{"formula": "amorphous SiO2 with 4.1 OH per nm²", "case": "band of the umbrella of CH3 bonded to N (2 modes per cell) at the reacting site before the step (O)2Hf(NEtMe)2* + H2O → (O)2Hf(NEtMe)(OH)* + HNEtMe (earlier: Hf(NEtMe)4 binds at O-H and loses NEtMe as HNEtMe, then the grafted group loses NEtMe as HNEtMe to another O-H), 1.5 nm² cell", "xc": "r²SCAN+rVV10", "remark": "not checked against measurements; one small patch, and a learned potential made the glass", "infrared intensity per cell for polarization perpendicular to the surface [km/mol]": 1.3}